PBEsol ΔSCF on r2SCAN+rVV10 geometries predicts that a surface Hf atom (bonded to 6 F, and to N of the adsorbate; 0.2 Å below the adsorbate-free surface's top heavy atom) beside intact adsorbed HfCp(NMe2)3 on F-terminated m-HfO₂(1̄11) (18.3 F nm⁻²) (adsorbate coverage of 0.76 per nm²) (remark: its lab check passed, but had no case like this; the surface is metastable, as it has a lower form; its calibration, in a metal, may not carry over; a bond of the surface opens; less sure, as electrons probably drifted into a level that the hole pulls down; less sure for a transition metal in a compound) has a Hf 4f7/2 binding energy (referenced to the vacuum level of the adsorbate-free surface, calibrated to one measured line) of 24.65 eV.